Computed values

With DFT-r2SCAN, we obtain for C diffusion along the (11-24)[1-100] symmetric tilt grain boundary in hcp Ru (remark: this method missed its lab check) a ΔE_seg (reference: most stable solute site in bulk Ru, negative = segregation favored) of -1.42 eV.